Calculated properties

Within r2SCAN+rVV10, the polar Pca2₁ phase of HfO2 with 3.12 cat.% Ca and compensating vacancies on 1.56% of O sites (clamped to the polar phase's (111) plane at -3% biaxial strain, in its own lowest orientation, one quasi-random Hf31CaO63 cell) is found to have an effective coordination number of Ca of 6.0, an average bond length of Ca of 2.271 Å, an effective coordination number of Hf of 6.7, an average bond length of Hf of 2.107 Å, an effective coordination number of O of 3.4 and an average bond length of O of 2.108 Å.

Within r2SCAN+rVV10, Ca:Hf0.5Zr0.5O2 in the antipolar Pbca phase, 3.12 cation% Ca, with compensating V_O on 1.56% of O sites (clamped to the polar phase's (001) plane at +2% biaxial strain, in its own lowest orientation, one quasi-random Zr16Hf15CaO63 cell) is found to have an effective coordination number of Ca of 6.0, an average bond length of Ca of 2.327 Å, an effective coordination number of Hf of 6.7, an average bond length of Hf of 2.139 Å, an effective coordination number of Zr of 6.7 and an average bond length of Zr of 2.158 Å.

Within r2SCAN+rVV10, Ca:ZrO2 in the antipolar Pbca phase, 3.12 cation% Ca, with compensating V_O on 1.56% of O sites (clamped to the polar phase's (111) plane at 0% biaxial strain, in its own lowest orientation, one quasi-random Zr31CaO63 cell) is found to have an effective coordination number of Ca of 6.0, an average bond length of Ca of 2.309 Å, an effective coordination number of Zr of 6.7, an average bond length of Zr of 2.148 Å, an effective coordination number of O of 3.4 and an average bond length of O of 2.149 Å.